First-principles data

| Crystal | Space group | System | Functional | Remark | Result | experimental value |
|---|---|---|---|---|---|---|
| indium monosulfide | R3m | (0001) plane strained biaxially by -3.6%, remaining dimensions unchanged | HSEsol | - | calculated band gap 2.13 eV | unstrained InS (orthorhombic, Pnnm): band gap = 1.9 eV |
| Ti3O | Cmmm | - | PBEsol | - | calculated band gap 0.00 eV | - |
| stannite CZGS | I-42m | - | HISS | - | lowest optical phonon at the zone centre (negative if imaginary) 86.72 cm⁻¹ | - |
| Cu3NbSe3Te | R3m | - | PET-OMAD-S (machine-learned potential) | - | shear modulus (Hill average) 22.77 GPa; Young's modulus (Hill average) 56.93 GPa; elastic constant C11 64.65 GPa; elastic constant C12 20.25 GPa; elastic constant C13 26.09 GPa; elastic constant C33 68.26 GPa | - |
| Sc3C | R-3m | - | r2SCAN | - | energy of formation -0.39 eV per atom | - |
| Ti4Ag | I4/mmm | - | PBEsol | - | energy of formation -0.02 eV per atom | - |
| Hg3CdS4 | P-43m | - | PBEsol | - | calculated band gap 0.00 eV | - |
| CuSnSbTe | R3m | - | r2SCAN | - | energy of formation -0.09 eV per atom | - |
| ordered Mg0.5Hg0.5S | P-4m2 | at 1 gigapascals | GW (G0W0 from PBE) | - | calculated band gap 2.09 eV | - |
| niobium disulphide | R-3m | (0001) plane strained biaxially by -1.5%, remaining dimensions unchanged | r2SCAN+D3(BJ) | - | density of states within about 0.2 eV of the Fermi level 0.557 states/eV per atom; mean Fermi velocity 4.667 10⁵ m/s; energy relative to the unstrained cell 5.475 meV/atom; mean in-plane stress, positive in tension -3.082 GPa | - |
| ScIr2In | Fm-3m | keeping the ScNi2In lattice | PBEsol | - | density of states within about 0.2 eV of the Fermi level 0.120 states/eV per atom; Drude plasma energy (mean over directions) 2.732 eV; resistivity times mean free path, ρλ (mean over directions) 48.08 10⁻¹⁶ Ω m² | - |
| CaMg2CdO4 | Cmmm | ε_biax = -1.5% in the (001) plane | r2SCAN+D3(BJ)-ATM | - | energy relative to the unstrained cell 4.880 meV/atom; mean in-plane stress, positive in tension -4.588 GPa | - |
| CoPSe | Pmn21 | - | r2SCAN | without LO-TO splitting | top optical phonon 416 cm⁻¹ | - |
| MgGeS3 | R-3 | - | LDA | - | volume 18.4 Å³ per atom | - |
| NaLi2VO4 | I-42m | - | HSE12+SOC | - | calculated band gap 5.95 eV | - |
| TiTa3Si2 | Fmm2 | +0.5% biaxial strain in the (001) plane | r2SCAN | - | volume 15.9 Å³ per atom | - |
| TaVSi2Sb2 | P4mm | - | vdW-DF3-opt1 | - | energy of formation -0.30 eV per atom | - |
| BaSr2CdTe4 | P2/m | - | rMS-RPBEl | - | volume 38.7 Å³ per atom | - |
| LaRu2Cu2C | P4/mmm | - | PET-OMAD-S (machine-learned potential) | - | energy of formation -0.07 eV per atom | - |
| IrPdCuGa | F-43m | at 10 gigapascals | optB88-vdW | - | density of states within about 0.2 eV of the Fermi level 0.348 states/eV per atom; mean Fermi velocity 5.702 10⁵ m/s | - |
| At2Br | C2 | - | LDA | - | calculated smallest direct gap 0.850 eV | - |
| Mg3CdS4 | P-4m2 | - | LDA | - | volume 22.8 Å³ per atom | - |
| ordered Hf0.5Ti0.5Se2 | P2/m | ε_biax = +1% in the (100) plane | rVV10 | - | density of states within about 0.2 eV of the Fermi level 0.221 states/eV per atom; energy relative to the unstrained cell 1.722 meV/atom; mean in-plane stress, positive in tension 1.169 GPa | - |
| KNa3H2O2Cl2 | Pm | - | PBEsol | - | volume 16.4 Å³ per atom | - |
| palladium selenate | C2/c | uniaxially strained by +1.2% along [100] | mTASK | - | calculated smallest direct gap 2.230 eV | - |
| K2YO6I | Fm-3m | - | r2SCAN+D3(BJ)-ATM | without LO-TO splitting | top optical phonon 805 cm⁻¹ | - |
| TiPdAl | P6_3/mmc | - | PET-OMAD-S (machine-learned potential) | - | volume 14.9 Å³ per atom | - |
| LiPd2Sn | Fm-3m | - | optB86b-vdW | without LO-TO splitting | top optical phonon 350 cm⁻¹ | - |
| Ti3TeO5 | P31m | - | HSE06+D3 | - | volume 16.7 Å³ per atom | - |
| Pt3Pd | I4/mmm | -1.5% biaxial strain in the (001) plane | rMS-RPBEl | - | volume 14.7 Å³ per atom | - |
| SrTa2S5O | Cm | - | PBEsol | - | highest zone-centre vibration of the computed cell 553.4 cm⁻¹ | - |
| Ge4Sn2S4TeSe | Cm | ε_biax = -1% in the (001) plane | PET-MAD-S 1.6 (machine-learned potential) | doubtful: it relaxed to a cell whose proportions differ from the given one's by over 8%; without LO-TO splitting | top optical phonon 270 cm⁻¹ | - |